rhombohedral Ti7Mo2Al5 [R-3m, no. 166] by GGA-PBE => energy of formation -0.36 eV/atom
monoclinic RbMnF4 [P2, no. 3] by GGA-PBE => theoretical least direct gap 1.64 eV
orthorhombic Mg3Be2Te5 [Cmc2_1, no. 36] by HSE => theoretical band gap 3.45 eV
hexagonal TaV2H2 [P-6m2, no. 187] by r²SCAN => net moment 0.00 μB/atom